## Fe2BiSbO8 (Immm), +2.4% uniaxial strain along [100], other dimensions held
DFT (PBEsol) results
remark: without LO-TO splitting
highest-frequency Γ mode without LO–TO splitting: 672 cm⁻¹

## AlInGa2S4Se2 (P1), +0.8% uniaxial strain along [010]
MACE-MPA-0 (machine-learned potential) results
remark: without LO-TO splitting
highest-frequency Γ mode without LO–TO splitting: 400 cm⁻¹

## pyroxene-type BiGaO<sub>3</sub>, -0.75% isotropic strain within the (010) plane
B1WC results
calculated min. direct gap: 3.136 eV

## ScPt<sub>2</sub>Ga (I-4m2, no. 119)
r2SCAN+D3(BJ)-ATM+SOC results
volume per atom: 16 Å3/atom